{"compound": "Mo(110), with half a layer of O in threefold hollows (2×1)", "system": "surface Mo atom (bonded to O and 10 Mo, and to Cl of the adsorbate; 1.1 Å below the adsorbate-free surface's top heavy atom; one of 2 alike) beside adsorbed atomic Cl, coverage 0.89 per nm²", "method": "r2SCAN on r2SCAN+rVV10 geometries", "Mo Bader charge (ground state) [e]": 0.48, "q_Bader(Mo) with the core hole (hole charge included) [e]": 0.04, "full span of initial-state Mo 3d5/2 XPS shifts within the set of like atoms (highest − lowest) [eV]": 0.10}
{"compound": "added Mo atom in a-GeSe2", "system": "q = +1, ensemble mean over amorphous models, lowest-energy site in each", "method": "r2SCAN meta-GGA", "remark": "a learned potential made the glass; the guest binds to a flaw of the glass in some cells", "Mo Bader charge [e]": 1.23, "total magnetisation [μ_B]": 1.7}
{"compound": "amorphous Al2O3 sandwiched between Mo(110) electrodes with 6.2 additional O atoms/nm²", "system": "Mo atom (bonded to 2 O at 2.19 to 2.20 Å and 7 Mo at 2.54 to 3.10 Å; in the electrode's outer plane) in a stack", "method": "r2SCAN meta-GGA", "remark": "one small model of the interface; the stack has a lower, rebuilt form", "Mo Bader charge (ground state) [e]": 0.41}
{"compound": "single Mo atom on S-deficient freestanding monolayer 1T-TiS2, one S atom removed from the top surface", "system": "at the site where it settles coming from above", "method": "r2SCAN+rVV10", "Mo Bader charge [e]": 0.61, "Hirshfeld-partitioned spin magnetization on Mo [μ_B]": 1.72, "total magnetisation [μ_B]": 2, "minimum Mo–S distance [angstrom]": 2.28, "minimum Mo–Ti distance [angstrom]": 2.54}
{"compound": "scandium trialuminide", "space_group": "Pm-3m", "system": "Mo-for-Sc substitution", "method": "r2SCAN meta-GGA", "net Bader charge of molybdenum [e]": -1.25, "atomic magnetic moment of molybdenum [μ_B]": 0.0, "defect relaxation volume [Å3]": -10.7, "minimum Mo-Al distance [angstrom]": 2.84}
{"compound": "lone molybdenum atom on a free-standing one-layer 1H-WSe2 membrane with a top-side Se vacancy dimer", "system": "adsorbed from below", "method": "r2SCAN+rVV10", "Mo Bader charge [e]": 0.57, "Hirshfeld-partitioned spin magnetization on Mo [μ_B]": 4.55, "total magnetisation [μ_B]": 6, "minimum Mo–Se distance [angstrom]": 2.68}
{"compound": "ruthenium metal", "space_group": "P63/mmc", "system": "Mo replacing Ru at the coherent twin interface with (10-11) twin plane", "method": "r2SCAN meta-GGA", "Bader charge of Mo at the tighter fault-plane site [e]": 0.84, "Mo nearest-neighbour distance at the tighter fault-plane site [angstrom]": 2.519, "net atomic charge of Mo from Bader analysis, far from the fault [e]": 0.85, "nearest-neighbor distance of Mo far from the fault [angstrom]": 2.652, "relaxation volume at a bulk-like site far from the fault plane [Å3]": 2.0}
{"compound": "(101) surface of α-cristobalite SiO2 with a single-silanol density of 4.9 nm⁻²", "system": "Mo atom (in Cl2HMoOS; bonded to O, 2 Cl and S, and to O of the surface) of the adsorbed product of the step O-MoOCl3* + H2S → O-MoOCl2(SH)* + HCl (earlier: MoOCl4 binds at O-H and loses Cl as HCl), surface coverage 0.61 nm⁻²", "method": "r2SCAN on r2SCAN+rVV10 geometries", "remark": "the product may have lower forms", "Mo Bader charge (ground state) [e]": 2.42}